Crystal & Space group & Case & Theory & Remark & Result \\
\hline
cubic BeTe & F-43m & tensile axis ∥ [100], all other σ$_{ij}$ = 0 & r2SCAN & past the first instability in r2SCAN & stiffness of the softest long-wavelength acoustic mode at a tensile strain of 30% 1.1 GPa; stiffness of the softest long-wavelength acoustic mode at a tensile strain of 32.5% -233.7 GPa; stiffness of the softest long-wavelength acoustic mode at a tensile strain of 35% -9.0 GPa; stiffness of the softest long-wavelength acoustic mode at a tensile strain of 40% -19.0 GPa \\
TiB2 & P6/mmm & AlB2-type structure, in shear on (0001) along [2-1-10], other stresses relaxed & r2SCAN & - & minimum eigenvalue of the acoustic tensor at 24.5% shear strain 51.7 GPa \\
cubic GaSb & F-43m & relaxed [111] tensile loading at a fixed hydrostatic pressure of −2 GPa, stress and strain measured from equilibrium at that pressure & r2SCAN & - & stiffness of the softest long-wavelength acoustic mode at a tensile strain of 12.5% 12.8 GPa \\
cubic RuSi & Pm-3m & under isotropic tensile stress & r2SCAN & - & stiffness of the softest long-wavelength acoustic mode at 4% mean linear strain 27.3 GPa \\
cubic CdTe & F-43m & uniaxial strain ε$_{zz}$, z ⊥ (110), ε$_{xx}$ = ε$_{yy}$ = ε$_{xy}$ = 0 & r2SCAN & past the first instability in r2SCAN & stiffness of the softest long-wavelength acoustic mode at a tensile strain of 18% 1.5 GPa \\
Co & P63/mmc & in uniaxial strain normal to (10-10), lateral lattice held & PBEsol & past the first instability in PBEsol & stiffness of the softest long-wavelength acoustic mode at a tensile strain of 15% -24.2 GPa; stiffness of the softest long-wavelength acoustic mode at a tensile strain of 18% -35.6 GPa; stiffness of the softest long-wavelength acoustic mode at a tensile strain of 21% -36.1 GPa \\
AlSb & F-43m & in tension along [100], other stresses relaxed & r2SCAN & - & stiffness of the softest long-wavelength acoustic mode at a tensile strain of 27.5% 2.8 GPa \\
cubic Al$_3$Sc & Pm-3m & L1_2 structure, under hydrostatic tension & r2SCAN & past the first instability in r2SCAN & stiffness of the softest long-wavelength acoustic mode at 12% mean linear strain 7.6 GPa \\
tetragonal W$_5$Si$_3$ & I4/mcm & W$_5$Si$_3$-type crystal, [001] tensile test, cell otherwise free to relax & r2SCAN & - & stiffness of the softest long-wavelength acoustic mode at a tensile strain of 5% 78.4 GPa \\
tetragonal IrO$_2$ & P4$_2$/mnm & rutile type, tensile loading in the [001] direction, transverse and shear stresses relaxed & r2SCAN & run without spin, though a magnetic state lies lower at the highest stress & stiffness of the softest long-wavelength acoustic mode at a tensile strain of 10% 24.5 GPa; stiffness of the softest long-wavelength acoustic mode at a tensile strain of 12.5% 23.5 GPa \\
cubic KTaO$_3$ & Pm-3m & cubic perovskite structure, relaxed shear deformation along [110] on (001) & r2SCAN & past the first instability in r2SCAN & minimum eigenvalue of the acoustic tensor at 7% shear strain 104.7 GPa; minimum eigenvalue of the acoustic tensor at 14% shear strain 101.9 GPa; minimum eigenvalue of the acoustic tensor at 24.5% shear strain 95.7 GPa; minimum eigenvalue of the acoustic tensor at 38.5% shear strain 19.7 GPa \\
HfB2 & P6/mmm & AlB2-type structure, in shear on (10-10) along [-12-10], other stresses relaxed & r2SCAN & - & minimum eigenvalue of the acoustic tensor at 17.5% shear strain 54.9 GPa \\
cubic ScN & Fm-3m & tensile axis ∥ [100], all other σ$_{ij}$ = 0 & r2SCAN & past the first instability in r2SCAN & stiffness of the softest long-wavelength acoustic mode at a tensile strain of 5% 110.0 GPa; stiffness of the softest long-wavelength acoustic mode at a tensile strain of 10% 66.9 GPa; stiffness of the softest long-wavelength acoustic mode at a tensile strain of 15% 28.8 GPa \\
PtAl2 & Fm-3m & fluorite-type structure, under a constant hydrostatic pressure of 4 GPa, in tension along [111], other stresses relaxed, stress and strain counted from the hydrostatic state & r2SCAN & - & stiffness of the softest long-wavelength acoustic mode at a tensile strain of 12.5% -0.8 GPa \\